Crystal & Symmetry & Case & Functional & Magnetic moment [μ_B/atom] \\
\hline
CoIrAl2O8 & #71 & - & r²SCAN+rVV10 & 0.16 \\
BaAg2VS4 & I222 & - & DFT-PBEsol & 0.13 \\
Co2Cu5 & #12 & (100) surface, 4.1-Å-thick slab & DFT (LDA) & 0.51 \\
ScVO3 & #161 & - & DFT (r2SCAN) & 0.40 \\
RbIrPoO6 & #149 & (11-20) surface, 5.5-Å-thick slab & mBEEF & 0.00 \\
MnHfSb2 & #164 & - & HSE12 & 1.08 \\
FeN2 & Pnnm & - & MS1 & 0.00 \\
Ca2FeMoO6 & #14 & (010) surface, 8.3-Å-thick slab & DFT-PBEsol & 0.40 \\
Re3Fe3Ga2 & Pmmm & - & optPBE-vdW & 0.80 \\
GdAu2Si2 & #139 & (100) surface, 8.5-Å-thick slab & DFT (r2SCAN) & 1.49 \\
TiMnAl2 & #123 & (110) surface, 5.9-Å-thick slab & DFT (r2SCAN) & 1.17 \\
Ti5MnPt6 & Immm & - & DFT (r2SCAN) & 0.55 \\
TiVCoAl & - & (110) film, roughly 8 angstroms thick & BEEF-vdW & 0.70 \\
Li2OsCl6 & R-3 & sheet, 1 layer & DFT (r2SCAN) & 0.22 \\
ScCr2Ga4 & I4/mmm & - & DFT-PBEsol & 0.06 \\
VIrCoAl & #216 & (110) surface, 4.2-Å-thick slab & DFT-PBEsol & 0.00 \\